{"formula": "Ni2AuSn", "sg": "#225", "xc": "LAK", "E_form [eV per atom]": 0.07}
{"formula": "YMn2GeSi", "sg": "#107", "xc": "HSE06", "remark": "doubtful", "E_form [eV per atom]": -0.55}
{"formula": "Ta5Pd2", "sg": "#139", "xc": "SOGGA", "E_form [eV per atom]": -0.22}
{"formula": "ScPt6In", "sg": "#123", "xc": "PET-OMat-S (machine-learned potential)", "E_form [eV per atom]": -0.72}
{"formula": "Ni3In2Ge", "sg": "P6/mmm", "xc": "AM05", "E_form [eV per atom]": -0.20}
{"formula": "Sr2ZnBi2", "sg": "#36", "xc": "rev-vdW-DF2", "remark": "doubtful: it includes the strain energy of another functional's geometry", "E_form [eV per atom]": -0.68}
{"formula": "Nb2WAu2", "sg": "#139", "xc": "optB88-vdW", "remark": "doubtful: it includes the strain energy of another functional's geometry", "E_form [eV per atom]": -0.11}
{"formula": "Y3Ru2Ga", "sg": "#123", "xc": "HSE06", "remark": "doubtful: it includes the strain energy of another functional's geometry", "E_form [eV per atom]": -0.55}
{"formula": "Zn4S2SeTe", "sg": "#38", "xc": "r²SCAN", "E_form [eV per atom]": -0.80}
{"formula": "ZrSiCSn", "sg": "#156", "xc": "SCAN+rVV10", "E_form [eV per atom]": 0.48}
{"formula": "BaSrGe", "sg": "#216", "xc": "LDA", "E_form [eV per atom]": -0.49}
{"formula": "CuSn2", "sg": "#225", "xc": "HSE06", "E_form [eV per atom]": 0.07}